Calculated properties

formula, space group, functional, E_f [eV atom⁻¹]
NaNbN2, "R3, rhombohedral", r2SCAN, -0.94
Cs3AuI2, P-3m1, HSEsol, -1.17
KScSe2, "C2/c, monoclinic", HSE06, -1.67
Cd15Zn16AlPTe31, "P1, triclinic", HSEsol, -0.55
3C-germanium carbide, -, r2SCAN+rVV10, 0.34
LaO, P-3m1, r2SCAN+rVV10, -3.03
TaSeBr, C2/m, vdW-DF-cx, -0.83
La3IrC4, C2/m, r2SCAN+rVV10, -0.44
Ca2CrTc2O12, P21, r2SCAN, -2.12
WTe3O12, "P-1, triclinic", r2SCANh, -1.24
Sr4Bi2O, "P21/c, monoclinic", r2SCAN+rVV10, -1.69
Cs2Mg2S3, "C2/m, monoclinic", r2SCAN+rVV10, -1.54
NiTiN2, "I-42d, tetragonal", r2SCAN, -0.76
Li7Ti16N24, Pmmm, r2SCAN, -1.57
SrMgSn2O6, "R-3, rhombohedral", r2SCAN, -2.34
Li3Rh4AgCd4Sn4, "P-43m, cubic", r2SCAN+rVV10, -0.34
Cu3Zn2TaO6, C2/m, r2SCAN, -1.59
CsTaS3, "Cmc21, orthorhombic", r2SCAN+rVV10, -1.37
La6GeTe7, R3, r2SCAN+rVV10, -1.79
Sc3Ru5Si, R-3m, r2SCAN, -0.54
strontium orthovanadate, "R-3m, rhombohedral", r2SCAN, -3.14
CuScS2, P3m1, r2SCAN, -1.50
TbLuBr3, "C2/m, monoclinic", r2SCAN+rVV10, -1.69
Ba2Sr3Ni2Sc4Si2O10, "I4/mmm, tetragonal", r2SCAN, -2.84